First-principles data

Calculations on the (10-14) surface of Mo4N3H [P63/mmc] with GGA-PBEsol yield a γ_surf of 2.62 J/m².

With r2SCAN+rVV10, we obtain for the RhH₃ (010) surface [#63] a work function of 5.36 eV.

Calculations on LiGa2PS2 [Cmc21] with r2SCANh yield an optical permittivity ε_opt of 5.54, a min. optical phonon freq. (Γ point) of 68 cm^-1 and a frequency of the highest optical mode at the Γ point (LO–TO splitting included) of 437 cm^-1.

Calculations on Co₂TiO₆ [#14] with r²SCAN yield a formation enthalpy of -1.79 eV per atom.